First-principles data

[PBEsol] TiTaNbC3 (I4mm, tetragonal), -0.8% equibiaxial strain in (001): theoretical band gap = 0.00 eV
[PBE] Ge2Pb3C3Sn2 (P3m1, trigonal): density = 7.643 g/cm³, mean distance to the nearest neighbour = 2.362 Å, lattice constant a = 3.545 Å, lattice constant c = 20.77 Å, mean distance from the Pb site to its first shell of neighbours = 2.407 Å
[r2SCAN+D3(BJ)] HfTiS4 (P-3m1, trigonal), +2% equibiaxial strain in (0001): lattice constant a = 3.593 Å, lattice constant c = 11.43 Å, density = 4.607 g/cm³, mean distance to the nearest neighbour = 2.495 Å, shortest distance from Hf to its first shell of neighbours = 2.528 Å, longest distance from Hf to its first shell of neighbours = 2.528 Å
[LDA] LaScAl2O6 (P4/mmm, tetragonal) (remark: without LO-TO splitting): highest zone-center phonon = 914 cm-1
[r2SCAN+rVV10] Sn2GeSiO8 (P2): electron effective mass = 0.26 m_e
[PBE] TiNbFe4 (F-43m, cubic): formation energy = -0.22 eV/atom
[PET-OMAD-S (machine-learned potential)] PbCl2, ultrathin sheet, uniaxially strained by +1% along a shortest lattice vector, transverse dimensions unchanged: energy relative to the unstrained cell = 0.242 meV/atom, uniaxial stress, positive in tension = 0.147 N/m
[PBE] ellisite (Tl3AsS3) (remark: doubtful): hole mass (harmonic mean over directions) = 0.875 m_e
[r²SCAN] SiC (P6_3/mmc, hexagonal) (remark: doubtful: it includes the strain energy of another functional's geometry): energy relative to the Imm2 structure = 166.5 meV/atom
[PBE] wurtzite BN, -1.2% equibiaxial strain in (0001): energy relative to the unstrained cell = 6.464 meV/atom, mean in-plane stress, positive in tension = -13.35 GPa
[MACE-MPA-0 (machine-learned potential)] Ir4SiGe3 (Cm, monoclinic) (remark: without LO-TO splitting): highest zone-center phonon = 406 cm-1
[GFN1-xTB (tight binding)] WMoSe4, ultrathin sheet, under an in-plane biaxial strain of +1%: energy relative to the unstrained cell = 2.122 meV/atom, mean in-plane stress, positive in tension = 1.043 N/m